Simulation summary

Q: What does r2SCAN+rVV10 give for the reaction SiF4(g) → SiF3* + F* (dissociative adsorption) at two neighbouring atoms of a step's edge (bare C and bare C) on otherwise H-covered 4H-SiC(0001) with bilayer steps (2.62 nm² cell)?
A: The length of the new Si-C bond in the product is 1.87 Å and the length of the new F-C bond in the product is 1.45 Å.

Task: estimate the HSE06 on r2SCAN geometries result for a knocked-on germanium atom in cubic ordered Si0.5Ge0.5 in F-43m (bonded to 4 Si, 144-atom cell at 0 K, kicked along [0.75 0.4 1], 54° from pointing at a bonded neighbour, on a line that passes 1.3 Å from the Ge atom 3.7 Å ahead, one trajectory after a recoil of 24.8 eV) (remark: not checked against measurements).
Answer: potential energy over the perfect crystal's (at the trajectory's highest frame) 19.28 eV

Q: What does PBE0-D3(BJ)//ωB97X-D3(BJ) give for gaseous Mn(EtCp)2⁺ (triplet, cation of: bis(ethylcyclopentadienyl)manganese)?
A: The electronic energy of the quintet relative to the triplet is 0.32 eV.

Task: estimate the LAK on r2SCAN geometries result for an In atom (bonded to 5 O; 3.90 Å from the defect) at interstitial H (charge +1; as a hydroxyl; nearest metals Zn at 2.3 Å, In at 2.6 Å, In at 2.7 Å, In at 2.8 Å and In at 2.8 Å) in amorphous In-Zn oxide (In:Zn = 2:1) (remark: such values missed their lab check, which had only other elements; a learned potential made the glass).
Answer: quadrupole coupling C_Q of ¹¹⁵In -259 MHz

Task: estimate the r2SCAN result for Si incorporated on the La sublattice adjacent to the O self-interstitial in hexagonal lanthanum(III) oxide in P-3m1 (in its lowest form at each charge) (remark: the pair may not be bound; not checked against measurements).
Answer: lowest principal value of the elastic dipole (positive if it expands the crystal) (charge +1, Fermi level at the valence band top) -5.0 eV, middle principal value of the elastic dipole (positive if it expands the crystal) (charge +1, Fermi level at the valence band top) -0.3 eV and highest principal value of the elastic dipole (positive if it expands the crystal) (charge +1, Fermi level at the valence band top) 14.5 eV

Task: estimate the HSE06 on r2SCAN geometries result for an In atom (bonded to 6 O; to 5 O without the defect; 2.89 Å from the defect) at interstitial H (charge +1; as a hydroxyl; nearest metals In at 2.4 Å, In at 2.4 Å, In at 2.8 Å, In at 2.9 Å and In at 3.3 Å) in amorphous-phase In2O3 (remark: such values missed their lab check, which had only other elements; a learned potential made the glass; the sign means little, as η is near 1).
Answer: quadrupole coupling C_Q of ¹¹⁵In 185 MHz

Q: What does HSE06 on r2SCAN geometries give for an O atom (bonded to 3 Ga; 2.94 Å from the defect) at an O vacancy (charge +2; the missing O was bonded to 1 In and 2 Ga; nearest metals In at 2.2 Å, Ga at 2.7 Å, Ga at 2.8 Å, In at 3.3 Å and Ga at 3.5 Å) in amorphous In-Ga-Zn-O (In:Ga:Zn = 1:4:1) (remark: such values missed their lab check; a learned potential made the glass)?
A: The quadrupole coupling C_Q of ¹⁷O is 6.06 MHz.

Task: estimate the PBE0-D3(BJ) result for the gas-phase reaction SiH3(OCH2CF3) → SiH3 + OCH2CF3.
Answer: Si-O distance to the leaving ligand in the reactant 1.655 Å, total Wiberg-Mayer bond order to the leaving ligand 0.76, relaxed force constant of the bond that breaks 434 N/m, Bader charge on the leaving ligand in the reactant -0.84 e and electronic dissociation energy to unrelaxed fragments 459 kJ/mol

Q: What does r2SCAN give for polar orthorhombic (Pca21) HfO2 with Si on 6.25% of the cation sites (stress-free, one quasi-random Hf30Si2O64 cell) (remark: not checked against measurements; uncertain, as one strain is very soft)?
A: The Hill bulk modulus is 176 GPa and the Hill shear modulus is 82 GPa.

Q: What does HSE06 give for oxygen vacancy in amorphous In–Ga–Zn–O (In:Ga:Zn = 10:1:1) (177-atom sample no. 5, Fermi level at the conduction band minimum, against ½O2) (remark: a learned potential made the glass; not checked against measurements)?
A: The lowest formation energy plus long-range migration barrier (charge +2) is 2.35 eV.

Task: estimate the optB88-vdW//rev-vdW-DF2 result for atomic Ir adsorbed on Ir(111) precovered with 5.8 CO per nm² (1.03 nm² cell) (remark: the same calculation in rev-vdW-DF2 missed its lab check on clean surfaces).
Answer: formation energy (against Ir(s)) 1.92 eV and change in adsorption energy from the clean surface (positive if weaker) 0.18 eV

Q: What does r2SCAN+rVV10 give for HfI4 adsorbed on hydroxylated monoclinic HfO2(-111), with 2.3 terminal OH and 2.3 bridging OH per nm² (coverage 0.76 per nm², reacted: split into HfI3 (on Hf and O) and I (on Hf), 1 Hf-I bond opened) (remark: not checked against measurements; other products may be lower)?
A: The reactive adsorption energy from the gas (negative if exothermic) is -3.35 eV.

Q: What does ωB97X-D3(BJ) give for gaseous ZrOBr (name: bromooxozirconium)?
A: The Zr-O distance is 1.719 Å, the Zr-Br distance is 2.505 Å and the Br-Zr-O angle is 112 degrees.

Q: What does optB88-vdW on rev-vdW-DF2 geometries give for an ordered monolayer of the phosphonic acid C8H19O3P (R-PO(OH)2 → RPO3* + H2, R = octyl) on clean Ru(0001) (3.17 molecules per nm², 1 per cell) (remark: not checked against measurements; noisy by about 0.05 eV)?
A: The work function of the uncoated surface is 5.32 eV.

Task: estimate the scalar-relativistic Hartree-Fock result for the V + W system (two neutral atoms in free space) (lowest electronic state found, relative to the separate atoms) (remark: not checked against measurements; lacks spin-orbit coupling, which matters here).
Answer: interaction energy (1.6 Å apart) 9.103 eV, interaction energy (1.8 Å apart) 4.720 eV and interaction energy (2 Å apart) 2.625 eV

Task: estimate the ωB97X-D3(BJ) result for gaseous ZnCl2⁺ (doublet, cation of: zinc dichloride).
Answer: shortest Zn-Cl distance (center to ligand) 2.040 Å, longest Zn-Cl distance (center to ligand) 2.261 Å and Cl-Zn-Cl angle 180 degrees